DFT results

Crystal; System; Theory; Remark; Average Born effective charge of Pr [e]; Average Born effective charge of Zr [e]; Average Born effective charge of O [e]
praseodymium-doped tetragonal ZrO2 (space group P42/nmc) with Pr on 18.8% of its cation sites and compensating vacancies on 4.69% of its O sites; zero pressure, one Zr26Pr6O61 SQS; r²SCAN+rVV10; "the tetragonal cell is distorted, and is tetragonal only on average; nearer to cubic than to tetragonal"; 4.16; 5.39; -2.71